{"compound": "Cu2NiPbO4", "space_group": "P2/m", "system": "on the lattice of Cu2NiSnO4", "method": "HSE06", "maximum site-projected spin moment [μ_B]": 1.726}
{"compound": "Ca2AlCoO5", "space_group": "P1", "method": "HSE06", "remark": "not the ground state", "maximum site-projected spin moment [μ_B]": 2.954}
{"compound": "Cs2PuCl6", "space_group": "P-3m1", "method": "LDA+U", "maximum site-projected spin moment [μ_B]": 4.001}
{"compound": "MgMnC2O6", "space_group": "R-3", "method": "PBEsol", "maximum site-projected spin moment [μ_B]": 4.345}
{"compound": "AgNi2AlO4", "space_group": "I-42m", "method": "HSE06", "maximum site-projected spin moment [μ_B]": 1.705}
{"compound": "CdI2-type VI2", "space_group": "P-3m1", "method": "r2SCAN+rVV10", "maximum site-projected spin moment [μ_B]": 2.814}
{"compound": "NiGa2S4", "space_group": "C2/m", "system": "-1.5% uniaxial strain along [010]", "method": "OFR2", "maximum site-projected spin moment [μ_B]": 1.265}
{"compound": "Mg2Mn3O8", "space_group": "P63mc", "method": "r2SCAN0", "maximum site-projected spin moment [μ_B]": 2.759}